Computed values

Ga2AsBi [P3m1, trigonal] (uniaxial [1-100] strain of -1%) was studied in PBE, where its strain energy equals 0.495 meV per atom and its uniaxial normal stress (compression negative) equals -0.617 GPa. Si3C [P-4m2] (+3.6% biaxial strain in the (001) plane) was studied in SevenNet-0 (machine-learned potential) (remark: doubtful: it relaxed to a cell whose proportions differ from the given one's by over 8%), where its strain energy equals 15.17 meV per atom and its average in-plane stress (tensile positive) equals 4.768 GPa. Zn3SSeTe [Cm, monoclinic] (uniaxial [010] strain of -0.8%) was studied in MACE-MPA-0 (machine-learned potential), where its strain energy equals 0.327 meV per atom and its uniaxial normal stress (compression negative) equals -0.542 GPa. Ge2SiC [Pmm2, orthorhombic] (+2% uniaxial deformation along [010], cell otherwise fixed) was studied in PET-MAD-S 1.6 (machine-learned potential) (remark: doubtful: it relaxed to a cell whose proportions differ from the given one's by over 8%), where its strain energy equals 3.859 meV per atom and its uniaxial normal stress (compression negative) equals 3.674 GPa.